Computed values

crystal & space group & system & experiment & functional & result \\
\hline
Hf3Co & #63 & (041) surface plane, no spin & - & GGA-PBEsol & WF 3.7 eV \\
L12 LuAl3 & - & - & - & r²SCAN & formation energy per atom -0.4 eV atom⁻¹ \\
Zr3Sn2 & #127 & (211) surface plane & - & r²SCAN & WF 4.0 eV \\
Nb3SnH & #40 & (120) surface plane & - & r²SCAN & WF 3.9 eV \\
Hf2C & #227 & - & - & r²SCAN & G 79.1 GPa; elastic modulus (E) 202 GPa \\
Ti6ON2 & #136 & (110) surface plane & - & r2SCAN+rVV10 & WF 3.7 eV \\
cubic zirconia & #225 & (331) surface plane & ZrO2 (monoclinic, P21/c): mean surface energy 2.9 J/m² (surface enthalpy, hydrated surface, averaged over facets, calorimetry on nanoparticles) & r²SCAN & specific surface energy 1.2 J m-2 \\
Pt4Cu3Al & I4/mmm & - & - & r²SCAN & calculated density 15.25 g cm⁻³; formation energy with respect to competing phases -4 meV per atom; cohesive energy of the solid 5.23 eV atom⁻¹; N(EF) 0.37 per eV per atom \\